First-principles data

Task: estimate the r2SCAN result for Mg$_2$Zr$_3$ [R-3m] (on the lattice of Ti3Mg2).
Answer: wavenumber of the lowest-lying optical phonon at the Brillouin zone centre (negative if imaginary) 108.0 cm⁻¹

Task: estimate the PBEsol result for InZrTi [P6$_3$/mmc].
Answer: intrinsic resistivity at 300 K 53.6 micro-ohm cm

Task: estimate the OFR2 result for Ga$_3$AsSb$_2$ [P-3m1].
Answer: DOS near E$_F$ (about ±0.2 eV) 0.443 states/eV per atom

Task: estimate the AM05 result for zinc-blende HgTe.
Answer: E$_f$ -0.21 eV/atom
Experiment gives it a formation enthalpy of -7.6 kcal/mol (298 K).

Task: estimate the r2SCAN result for MoRuTi$_2$N$_2$ [Imm2].
Answer: intrinsic resistivity at 300 K 39.5 micro-ohm cm

Q: What does HSE06+D3(BJ) give for MoW$_3$S$_2$Se$_6$ [P3m1] (-0.75% biaxial strain in the (0001) plane)?
A: The calculated bandgap energy is 1.21 eV.

Q: What does QSGW give for NaLiHfF6 [P312]?
A: The calculated minimum vertical band gap is 13.58 eV.

Task: estimate the r2SCAN+SOC result for W$_5$Ti$_4$ [P-3m1].
Answer: DOS near E$_F$ (about ±0.2 eV) 1.210 states/eV per atom

Q: What does BEEF-vdW give for AgZnSc$_4$Mg$_4$ [Cmmm]?
A: The E$_f$ is -0.12 eV/atom.

Task: estimate the DD-r2SCANH result for PtZrGe [F-43m] (-4.5% biaxial strain in the (001) plane).
Answer: calculated bandgap energy 1.40 eV

Q: What does MACE-MPA-0 (machine-learned potential) give for W2GeSi3 [C2]?
A: The wavenumber of the lowest-lying optical phonon at the Brillouin zone centre (negative if imaginary) is 111.8 cm⁻¹.

Task: estimate the r2SCAN result for Ru$_4$FeMnV$_2$ [I4/mmm].
Answer: magnetization M 1.00 μB/atom